freestanding (001)-oriented antipolar Pbca Hf₀.₅Zr₀.₅O₂ thin film with a thickness of 6 cation layers, Miller indices for a 10.0 × 5.2 × 5.1 Å cell, alternating Hf and Zr planes, unpassivated, 2 Y_Hf + 1 V_O per 53 Å² cell, dopants in the subsurface cation layer | r2SCAN+rVV10 (remark: not checked against measurements; includes a lasting rearrangement of the host) | mean effective coordination number of Y 7.8 | mean bond length of Y 2.367 Å | mean Bader charge of Y 2.25 e | shortest distance from Y to Y 4.50 Å | shortest distance from Y to O vacancy 1.37 Å | mean change in the bond vectors far from the dopants 0.03 Å